First-principles data

rutile GeO2 (P42/mnm), (001) surface, 10.2 Å film by HSE06@PBE -> electron affinity 6.30 eV
RuNiAl6 (11-20) surface (P-6m2), film 4.2 angstroms in thickness by r²SCAN (remark: doubtful: it includes the strain energy of another functional's geometry) -> surface energy 1.44 J/m²
CdZnO2 (11-20) surface (R3m), film 5.0 angstroms in thickness by GGA-PBEsol -> calculated band gap 1.05 eV
TiCoNiSi6 (P3m1), neutral Ni-on-Co antisite defect (NiCo), 36-atom cell, μi = μi(pure element) by GGA-PBEsol -> formation energy 0.34 eV
HfTa4C5 (100) surface (C2/m), film 18.3 angstroms in thickness by GGA-PBEsol -> mean distance to the nearest neighbour 2.158 Å, distance between the film's outermost nuclei 17.09 Å, shortest distance between two atoms 2.007 Å
C49 HfSi2 (Cmcm), (001) surface, 7.3 Å film by GGA-PBE (remark: doubtful: it includes the strain energy of another functional's geometry) -> surface energy 1.56 J/m²
corundum-type In2O3 (R-3c), (0001) surface, 9.7 Å film by r2SCAN+D4 -> electron affinity 4.82 eV [observed: In2O3 (Ia-3): electron affinity = 4.45 eV]
FePTe3, neutral P vacancy (VP) in a sheet, 30 atoms per supercell by GGA-PBE -> height between the outermost atoms 3.114 Å, largest shift of a host atom 1.048 Å
ZrSnS2Se2 (Pm), two-dimensional crystal, 3 ML by LDA (remark: doubtful) -> work function 6.28 eV
Cu2BrCl (Cm) by LDA (remark: doubtful: it includes the strain energy of another functional's geometry) -> formation energy -0.43 eV per atom
AlGaPAs (Cm) by GGA-PBEsol -> volume 21.5 Å³ per atom
TiB (Pnma), Nb substituting for Ti, 1 in 16 by SevenNet-0 (machine-learned potential) -> substitution energy 0.14 eV
Ag3Sb (100) surface (Pmmn), film 9.8 angstroms in thickness by optB88-vdW (remark: doubtful: it includes the strain energy of another functional's geometry) -> surface energy 0.68 J/m²
Al2Cu (10-10) surface (P-3m1), film 10.0 angstroms in thickness by GGA-PBEsol -> density of states within about 0.2 eV of the Fermi level 0.355 states/eV per atom
Hf2TiC3 (P-3m1), neutral Hf vacancy (VHf), 24 atoms per supercell by GGA-PBE -> mean outward shift of the defect site's first shell of neighbours 0.081 Å, largest shift of a host atom 0.086 Å
VMn3O8 (R-3m), two-dimensional crystal, 2 ML by GGA-PBE -> work function 6.71 eV
KNaSb2O6 (R3) by GGA-PBE -> mean electron effective mass 0.42 electron masses
Ni2AlAs (Pmc2_1) by GGA-PBEsol -> lowest optical phonon at the zone centre (negative if imaginary) 115.2 cm⁻¹
monoclinic ZrO2 (001) surface, film 5.2 angstroms in thickness by GGA-PBE -> electron affinity 3.09 eV [observed: ZrO2 (phase not stated): electron affinity = 2.5 eV]
HfNi3 (0001) surface (P6_3/mmc), film 6.4 angstroms in thickness by GGA-PBE -> mean distance to the nearest neighbour 2.570 Å, distance between the film's outermost nuclei 4.214 Å, shortest distance between two atoms 2.515 Å
ScTaN2 (P6_3/mmc), O at the N position (ON), 1 of 16 replaced by GGA-PBEsol -> substitution energy -0.80 eV
CdZnAl2Ga2O8 (Imm2) by MACE-MPA-0 (machine-learned potential) -> transverse speed of sound in a polycrystal 3.530 km/s, elastic Debye temperature 531.9 K
layered hexagonal AlN (11-20) surface, film 16.5 angstroms in thickness by RPBE (remark: doubtful: it includes the strain energy of another functional's geometry) -> surface energy 1.72 J/m²
Ge4Si (100) surface (C2/m), hydrogen-terminated film, 11.6 Å thick by GGA-PBE -> ionization potential 4.64 eV